Simulation summary

monoclinic Mn₂AuC [No. 12] by PBEsol+SOC → electronic DOS in a window of about ±0.4 eV centered on the Fermi energy 0.609 states/eV per atom, largest on-site spin moment 2.604 Bohr magnetons, max. abs. orbital moment on a single atom 0.040 Bohr magnetons
MgVPd2 [P4/mmm] by DFT (PBEsol) (remark: doubtful) → average Fermi velocity 3.565 10⁵ m/s
tetragonal lead(II) oxide [No. 87] by r2SCAN meta-GGA → ρ_calc 7.768 g/cm³, mean nearest-neighbor separation 2.222 Å, length of lattice vector a 10.47 Å, lattice parameter c 3.484 Å, average of the 4 shortest interatomic distances from the Pb site 2.531 Å; vs observed: PbO (phase not stated): density 9.3 g/cm³
TaMo2N3 [R32] by r2SCAN meta-GGA → formation energy from the elements -0.72 eV per atom
hexagonal Ta₂V₃N₅ [No. 187] by PET-OMat-S (machine-learned potential) (remark: without LO-TO splitting) → highest-frequency Γ mode without LO–TO splitting 638 cm⁻¹
tetragonal NiAu₃ [No. 123] by DFT (PBEsol) → electron-phonon resistivity at 300 K 3.2 μΩ-cm
triclinic Si₃CO₈ [No. 1] by DFT (PBEsol) → polycrystalline shear wave velocity 3.368 km s⁻¹, θD^el 464.7 K
cubic CsVN₂ [No. 227] by r2SCAN meta-GGA → atomic volume 18.0 Å³/atom
InGa3PSb3 [Pmm2] by r2SCAN meta-GGA → frequency of the highest optical mode at Γ in the computed cell 324.7 cm⁻¹
orthorhombic ordered KNa₀.₇₅Li₀.₂₅S₀.₅Se₀.₅ [No. 42] by HSE06 hybrid DFT → calculated band gap Eg 3.34 eV
trigonal Ta₂WSiC₄ [No. 156], ε_biax = +1.6% in the (0001) plane by HSEsol → calculated band gap Eg 0.00 eV
In2Ga2AlAs5 [I-4m2], +0.8% biaxial strain in the (001) plane by PET-OMat-S (machine-learned potential) → atomic volume 26.2 Å³/atom
monoclinic ordered Mo₀.₅W₀.₅Se₁.₇₅S₀.₂₅ [No. 8] by rVV10 → atomic volume 21.0 Å³/atom
cubic BeHg₃Te₄ [No. 215] by HSE06 hybrid DFT → formation energy from the elements -0.30 eV per atom
orthorhombic Ge₂Sn [No. 44] by r2SCAN meta-GGA → ρ_calc 5.469 g/cm³, mean nearest-neighbor separation 2.528 Å, length of lattice vector a 4.225 Å, b-axis lattice constant 12.68 Å, lattice parameter c 5.986 Å, average of the 4 shortest interatomic distances from the Sn site 2.642 Å
rhombohedral HgIn₄P₄Se [No. 160] by DFT (PBEsol) → formation energy from the elements -0.21 eV per atom